PBEsol run on Sr2CuNi3Sb4 (C222, #21), substitutional Pt on the Ni site (5-fold site), 1/9 substitution finished: ΔE_sub = -0.48 eV
r2SCAN run on chalcopyrite CdSiAs2 (I-42d), Be substituting for Cd, 1 in 8 finished: ΔE_sub = 0.33 eV
PET-MAD-S 1.6 (machine-learned potential) run on BaSr2Cu (R3m, #160), substitutional Na on the Sr site (site 1 of 2), 1/14 substitution finished: ΔE_sub = 0.68 eV
vdW-DF2 run on LaY5N6 (C2/m, #12), substitutional Sc on the Y site (site 2 of 3), 1/20 substitution (remark: doubtful: it includes the strain energy of another functional's geometry) finished: ΔE_sub = 0.27 eV
PBEsol run on 3R-silver indium oxide, substitutional Tl on the In site, 1/7 substitution finished: ΔE_sub = 2.42 eV
PBEsol run on Ba2Ga3Al4Ge (P-4m2, #115), substitutional Bi on the Ge site, 1/4 substitution finished: ΔE_sub = 0.70 eV
PET-OMAD-S (machine-learned potential) run on Cs2SrSn2S4 (C2/m, #12), substitutional Tl on the Sn site, 1/6 substitution finished: ΔE_sub = 0.41 eV
r2SCAN+D3(BJ)-ATM run on In3GaTeSe3 (Cm), Bi substituting for Te (next to 3 In), 1 in 6 (remark: doubtful: it includes the strain energy of another functional's geometry) finished: ΔE_sub = 1.46 eV
r2SCAN+D3(BJ)-ATM run on ZnIn6GeN8 (Pm, #6), substitutional Al on the In site (site 6 of 6), 1/12 substitution finished: ΔE_sub = -2.81 eV
HSE06 run on Sc2SbBi (Pbcm, #57), substitutional Se on the Bi site, 1/8 substitution finished: ΔE_sub = -1.59 eV
PBEsol run on MgZr2In (P4/mmm, #123), substitutional Pb on the Mg site, 1/8 substitution finished: ΔE_sub = -0.33 eV
PBEsol run on Ti3Zn3N (Fd-3m, #227), substitutional Co on the Zn site (6-fold site), 1/12 substitution finished: ΔE_sub = 0.15 eV
optB86b-vdW run on Mg5RhAg (P4/mmm, #123), substitutional Ru on the Rh site, 1/4 substitution (remark: doubtful: it includes the strain energy of another functional's geometry) finished: ΔE_sub = 1.36 eV
r2SCAN+rVV10 run on MgLa3AlS7 (P63), Cl substituting for S (site 3 of 3), 1 in 14 finished: ΔE_sub = 0.86 eV
PBEsol run on ZnGa2SiAs4 (I-42m, #121), substitutional Ge on the Ga site, 1/10 substitution finished: ΔE_sub = 1.35 eV
BEEF-vdW run on Ca6PdAu5 (C2/m, #12), substitutional Sr on the Ca site (next to 6 Au and 2 Pd), 1/18 substitution (remark: doubtful: it includes the strain energy of another functional's geometry) finished: ΔE_sub = 0.14 eV
PBEsol run on TaW2N3 (P3m1, #156), substitutional O on the N site (site 3 of 6), 1/24 substitution finished: ΔE_sub = -1.35 eV
AM05 run on W2Ir5Pt (Amm2, #38), substitutional Ag on the Ir site (site 2 of 3), 1/20 substitution (remark: doubtful: it includes the strain energy of another functional's geometry) finished: ΔE_sub = 1.90 eV
r2SCAN+SOC run on cubic Laves phase TaCr2, substitutional Cu on the Ta site, 1/8 substitution finished: ΔE_sub = 1.73 eV
PBEsol run on B1 indium(III) nitride, substitutional Zn on the In site, 1/16 substitution finished: ΔE_sub = 1.10 eV
MACE-MPA-0 (machine-learned potential) run on Al3B5P5As3 (P3m1, #156), substitutional Ti on the Al site (site 2 of 3), 1/9 substitution finished: ΔE_sub = -0.20 eV
optPBE-vdW run on tetragonal copper(II) chromite (I41/amd, #141), substitutional Ga on the Cu site, 1/4 substitution (remark: doubtful: it includes the strain energy of another functional's geometry) finished: ΔE_sub = -2.13 eV
HSE06+D3(BJ) run on ordered GaTe0.125Se0.375S0.5 (Pm, #6), substitutional P on the S site (site 1 of 4), 1/8 substitution (remark: doubtful: it includes the strain energy of another functional's geometry) finished: ΔE_sub = 2.06 eV
SevenNet-l3i5 (machine-learned potential) run on Hf2SnS4Se2 (P3m1, #156), substitutional Bi on the S site (site 4 of 4), 1/16 substitution (remark: doubtful: it includes the strain energy of another functional's geometry) finished: ΔE_sub = 3.28 eV